Calculated properties

α-ferrous sulphate, (1 1 2)-oriented surface, O termination above O / r²SCAN+U / m$_{loc}$ of the uppermost Fe sites 3.39 μ_B
Cd$_{2}$GeP$_{4}$ in Pnma, substitutional Si impurity at the P site, 4c (0.1, 0.25, 0.42) / r²SCAN with HSE06 band edges / (-1/0) level relative to the valence band maximum 0.04 eV / (-1/0) level's depth below the conduction band minimum 1.22 eV